We ran r2SCAN on HSE06 geometries on B on Al's site next to O on N's site in wurtzite AlN [P63mc] (charge 0, spin 1/2, about Cs symmetry, nucleus: Al with 4 N at 1.89 to 1.92 Å, 3.11 Å from the atom with the most spin, mean of 2 alike) and found that its quadrupole coupling constant C_Q(²⁷Al) is 1.82 MHz and its Voronoi spin population of the atom is 0.014 electrons.